Compound; Symmetry; Theory; Volume [Å^3/atom]
ordered Ga₀.₂Al₀.₈P₀.₈As₀.₂; Cm, no. 8; HSE06; 20.9